crystal; space group; case; method; remark; result
zincblende aluminium antimonide; -; Au interstitial (Au_i), best-case growth conditions for incorporation, μ_Au = -0.42 eV with the elemental standard state as zero; r²SCAN+rVV10 with HSE06 band edges; "a lower state may be missing; not checked against measurements"; "formation energy at the VBM for charge state +1 1.02 eV; formation energy at the VBM for charge state -1 2.96 eV"
ordered Mg0.5Zn0.5Se; P-4m2, #115; substitutional Pt on the Mg site (Pt_Mg), ordered alloy, under the most favorable growth conditions for the defect, Δμ_Pt = -0.2 eV and Δμ_Mg = -2.38 eV relative to the elemental phases; r²SCAN+rVV10 with HSE06 band edges; not checked against measurements; "formation energy at the VBM for charge state +2 1.05 eV; formation energy at the VBM for charge state +1 1.12 eV; formation energy at the VBM for charge state 0 2.09 eV; formation energy at the VBM for charge state -1 4.00 eV; formation energy at the VBM for charge state -2 6.63 eV; defect formation enthalpy with the Fermi energy at midgap 2.09 eV"
monoclinic arsenic(III) selenide; P2_1/c, #14; substitutional Bi on the As site (Bi_As), at the 4e position coordinated by 3 Se atoms, mean bond length 2.43 Å, optimal growth conditions for incorporation, with Bi and As chemical potentials of -0.75 and 0 eV referenced to the pure elements; r²SCAN+rVV10 with HSE06 band edges; "not converged with the cell's size; the defect may not keep this charge in a larger cell; not checked against measurements"; formation energy at the VBM for charge state -2 4.64 eV
rhombohedral LN; R3c, #161; substitutional Ag on the Nb site (Ag_Nb), under the most favourable growth conditions for the dopant, Δμ_Ag = 0 eV and Δμ_Nb = -7.72 eV relative to the elemental phases; r²SCAN with HSE06 band edges; not checked against measurements; "formation energy at the VBM for charge state -1 6.94 eV; formation energy at the VBM for charge state -2 9.00 eV; formation energy at the VBM for charge state -3 11.59 eV; formation energy at the VBM for charge state -4 14.73 eV; defect formation enthalpy with the Fermi energy at midgap 3.97 eV"
t-zirconium oxide; -; substitutional Si on the O site (Si_O), under the most favourable growth conditions for the dopant, Δμ_Si = -0.1 eV and Δμ_O = -4.64 eV relative to the elemental phases; r²SCAN with HSE06 band edges; not checked against measurements; formation energy at the VBM for charge state +2 -2.37 eV
ordered In0.25Al0.75As; P-43m, #215; substitutional Re on the Al site (Re_Al), ordered alloy, under the most favorable growth conditions for the defect, Δμ_Re = 0 eV and Δμ_Al = -1.09 eV relative to the elemental phases; r²SCAN with HSE06 band edges; not checked against measurements; "formation energy at the VBM for charge state +3 2.21 eV; formation energy at the VBM for charge state +2 1.70 eV; formation energy at the VBM for charge state +1 2.03 eV; formation energy at the VBM for charge state 0 2.84 eV; formation energy at the VBM for charge state -1 4.64 eV; formation energy at the VBM for charge state -2 7.11 eV"
alpha-arsenic(III) telluride; C2/m, #12; substitutional Pb on the As site (Pb_As), 4i site, CN = 3 (Te), d_avg = 2.67 Å, optimal growth limit for incorporation, with μ_Pb − μ_Pb(elemental) = -0.97 eV and μ_As − μ_As(elemental) = -0.02 eV; r²SCAN+rVV10 with HSE06 band edges; "not converged with the cell's size; not checked against measurements"; formation energy at the VBM for charge state +1 0.52 eV
α-beryllia; -; substitutional Sc on the Be site (Sc_Be), atoms exchanged with reservoirs of the pure elements; HSE06; "a hybrid suits this metal reservoir poorly; not checked against measurements"; formation energy at the VBM for charge state -3 29.92 eV
alpha-tellurium(IV) oxide; -; Zn interstitial (Zn_i), atoms exchanged with reservoirs of the pure elements; HSE06; "a lower state may be missing; not checked against measurements"; formation energy at the VBM for charge state -2 7.04 eV
fluorite calcium difluoride; -; substitutional Ba on the Ca site (Ba_Ca), under the most favourable growth conditions for the dopant, Δμ_Ba = -10.36 eV and Δμ_Ca = -10.54 eV relative to the elemental phases; r²SCAN with HSE06 band edges; not checked against measurements; "formation energy at the VBM for charge state 0 0.83 eV; formation energy at the VBM for charge state -1 10.14 eV; defect formation enthalpy with the Fermi energy at midgap 0.83 eV"
ordered Ga0.875Al0.125As; F-43m, #216; substitutional Pb on the Ga site (Pb_Ga), ordered alloy, lattice site 4a, coordination shell As ×4 at avg. 2.46 Å, best-case growth for forming this defect, Δμ(Pb) = -0.18 eV, Δμ(Ga) = -0.9 eV w.r.t. the pure elements; r²SCAN with HSE06 band edges; not checked against measurements; "formation energy at the VBM for charge state +1 0.20 eV; formation energy at the VBM for charge state 0 1.47 eV; formation energy at the VBM for charge state -1 3.09 eV; defect formation enthalpy with the Fermi energy at midgap 0.94 eV"
ordered Sc0.125Al0.875N; Cm, #8; Mo interstitial (Mo_i), ordered alloy, at the chemical-potential limit that minimizes the defect formation energy, μ_Mo = 0 eV referenced to the element; r²SCAN with HSE06 band edges; "a lower state may be missing; an unsure finite-size correction; not checked against measurements"; formation energy at the VBM for charge state -4 29.95 eV
ordered In0.25Al0.75P; P-43m, #215; substitutional Li on the In site (Li_In), ordered alloy, under the most favorable growth conditions for the defect, Δμ_Li = -1.19 eV and Δμ_In = -0.64 eV relative to the elemental phases; r²SCAN with HSE06 band edges; not checked against measurements; "formation energy at the VBM for charge state +3 3.65 eV; formation energy at the VBM for charge state -2 4.23 eV; defect formation enthalpy with the Fermi energy at midgap 1.83 eV"
GaAlSb2; P-4m2; Ta on Ga's site, an ordered alloy, in the growth that favours it most, with chemical potentials relative to the elements of -0.41 eV for Ta and -0.32 eV for Ga; r²SCAN+rVV10 with HSE06 band edges; not checked against measurements; "formation energy at the VBM for charge state +2 2.70 eV; formation energy at the VBM for charge state +1 2.63 eV; formation energy at the VBM for charge state 0 2.92 eV; formation energy at the VBM for charge state -1 4.34 eV; formation energy at the VBM for charge state -2 5.60 eV; defect formation enthalpy with the Fermi energy at midgap 2.92 eV"
Ga3AlP4; P-43m; Ta on Al's site, an ordered alloy, in the growth that favours it most, with chemical potentials relative to the elements of -1.85 eV for Ta and -1.29 eV for Al; r²SCAN with HSE06 band edges; not checked against measurements; "formation energy at the VBM for charge state +2 1.58 eV; formation energy at the VBM for charge state +1 2.06 eV; formation energy at the VBM for charge state 0 3.01 eV; formation energy at the VBM for charge state -1 5.23 eV; defect formation enthalpy with the Fermi energy at midgap 3.01 eV"
α-quartz germanium oxide; -; substitutional Pd on the Ge site (Pd_Ge), under the most favourable growth conditions for the dopant, Δμ_Pd = -0.08 eV and Δμ_Ge = -3.08 eV relative to the elemental phases; r²SCAN with HSE06 band edges; "an unsure finite-size correction; not checked against measurements"; "formation energy at the VBM for charge state -3 17.83 eV; formation energy at the VBM for charge state -4 23.11 eV"
zincblende zinc telluride; -; substitutional Nb on the Zn site (Nb_Zn), under the most favourable growth conditions for the dopant, Δμ_Nb = -0.22 eV and Δμ_Zn = -0.25 eV relative to the elemental phases; r²SCAN+rVV10 with HSE06 band edges; "the defect may not keep this charge in a larger cell; not checked against measurements"; formation energy at the VBM for charge state -2 7.80 eV
ordered AlSb0.5As0.5; P-4m2, #115; substitutional K on the Al site (K_Al), ordered alloy, under the most favorable growth conditions for the defect, Δμ_K = -1.21 eV and Δμ_Al = -0.43 eV relative to the elemental phases; r²SCAN+rVV10 with HSE06 band edges; "not converged with the cell's size; not checked against measurements"; "formation energy at the VBM for charge state +2 3.44 eV; formation energy at the VBM for charge state +1 3.17 eV; formation energy at the VBM for charge state 0 3.45 eV; formation energy at the VBM for charge state -1 4.15 eV; formation energy at the VBM for charge state -2 5.14 eV; defect formation enthalpy with the Fermi energy at midgap 3.45 eV"
BiSbTe3; P2/m; Sr on Sb's site, an ordered alloy, in the growth that favours it most, with chemical potentials relative to the elements of -4.04 eV for Sr and -0.33 eV for Sb; r²SCAN+rVV10 with HSE06 band edges; "an unsure finite-size correction; not checked against measurements"; "formation energy at the VBM for charge state -1 0.73 eV; defect formation enthalpy with the Fermi energy at midgap 0.43 eV"
HfZrO4; P-1; Co on Hf's site, an ordered alloy, in the growth that favours it most, with chemical potentials relative to the elements of -1.77 eV for Co and -9.21 eV for Hf; r²SCAN with HSE06 band edges; not checked against measurements; "formation energy at the VBM for charge state +1 1.86 eV; formation energy at the VBM for charge state 0 2.73 eV; formation energy at the VBM for charge state -1 4.12 eV; formation energy at the VBM for charge state -2 6.49 eV; formation energy at the VBM for charge state -3 11.72 eV; defect formation enthalpy with the Fermi energy at midgap 1.11 eV"
ordered GeSe0.25S0.75; P-1, #2; substitutional O on the S site (O_S), chemically ordered alloy, 2i position with 3 germanium neighbours averaging 2.43 Å away, growth most favourable to incorporation there, oxygen and sulfur chemical potentials of -2.85 and -0.6 eV with respect to their elemental values; r²SCAN+rVV10 with HSE06 band edges; not checked against measurements; "formation energy at the VBM for charge state 0 1.01 eV; formation energy at the VBM for charge state -1 2.55 eV; formation energy at the VBM for charge state -2 3.92 eV; defect formation enthalpy with the Fermi energy at midgap 1.01 eV"
ordered Mg0.25Zn0.75Se; P-43m, #215; substitutional Hf on the Mg site (Hf_Mg), ordered alloy, under the most favorable growth conditions for the defect, Δμ_Hf = -1.25 eV and Δμ_Mg = -1.24 eV relative to the elemental phases; r²SCAN with HSE06 band edges; not checked against measurements; "formation energy at the VBM for charge state +2 -1.66 eV; defect formation enthalpy with the Fermi energy at midgap 0.98 eV"
HfO2; Pca21; As on O's site, on the 4a site with 3 Hf + 1 O neighbours at a mean 2.21 Å, in the growth that favours it most, with chemical potentials relative to the elements of -0.22 eV for As and -4.64 eV for O; r²SCAN with HSE06 band edges; "an unsure finite-size correction; not checked against measurements"; "formation energy at the VBM for charge state +7 -10.59 eV; formation energy at the VBM for charge state +6 -8.16 eV"
YAG (yttrium aluminum garnet); Ia-3d, #230; substitutional Ba on the Al site (Ba_Al), at the 24d position, 4 × O at ⟨d⟩ = 1.77 Å, dopant-favourable limit of the growth conditions (Δμ_Ba = -5.18 eV, Δμ_Al = -6.85 eV, zero = pure element); r²SCAN with HSE06 band edges; "a lower state may be missing; not converged with the cell's size; not checked against measurements"; "formation energy at the VBM for charge state -1 7.96 eV; defect formation enthalpy with the Fermi energy at midgap 4.83 eV"
rhombohedral Bi2Te3; R-3m; interstitial Pt, in the growth that favours it most, with chemical potentials relative to the elements of -0.6 eV for Pt; r²SCAN+rVV10 with HSE06 band edges; "a lower state may be missing; not checked against measurements"; "formation energy at the VBM for charge state 0 1.37 eV; defect formation enthalpy with the Fermi energy at midgap 1.37 eV"
zincblende boron monophosphide; F-43m, #216; substitutional Se on the P site (Se_P), under the most favourable growth conditions for the dopant, Δμ_Se = -0.21 eV and Δμ_P = -0.7 eV relative to the elemental phases; r²SCAN with HSE06 band edges; not checked against measurements; "formation energy at the VBM for charge state +1 0.38 eV; defect formation enthalpy with the Fermi energy at midgap 1.36 eV"
lead zirconate titanate 50/50 (Pb2ZrTiO6); R3m, #160; substitutional vanadium on the Pb site, Wyckoff 3a site with 9 O neighbours, mean distance 2.77 Å, under the most favourable growth conditions, Δμ_V = -3.65 eV and Δμ_Pb = 0 eV relative to the elemental phases; r²SCAN with HSE06 band edges; not checked against measurements; "formation energy at the VBM for charge state +3 -3.55 eV; formation energy at the VBM for charge state +2 -1.54 eV; formation energy at the VBM for charge state +1 0.41 eV; formation energy at the VBM for charge state 0 2.89 eV; formation energy at the VBM for charge state -2 9.63 eV; defect formation enthalpy with the Fermi energy at midgap 2.27 eV"
B-niobia; C2/c, #15; substitutional Zn on the Nb site (Zn_Nb), atoms exchanged with reservoirs of the pure elements; HSE06; "a hybrid suits this metal reservoir poorly; not checked against measurements"; formation energy at the VBM for charge state -3 14.12 eV
orthorhombic lead zirconium oxide; -; substitutional Se on the O site (Se_O), at the 4f position (2-fold Zr coordination, mean bond length 2.05 Å), growth conditions most favourable to it, chemical potentials -0.32 eV (Se) and -1.47 eV (O) vs. the elements; r²SCAN with HSE06 band edges; "a lower state may be missing; not checked against measurements"; "formation energy at the VBM for charge state +5 -2.28 eV; formation energy at the VBM for charge state +4 -0.96 eV; formation energy at the VBM for charge state +3 0.32 eV; formation energy at the VBM for charge state +2 0.95 eV; formation energy at the VBM for charge state 0 2.98 eV; formation energy at the VBM for charge state -2 10.26 eV"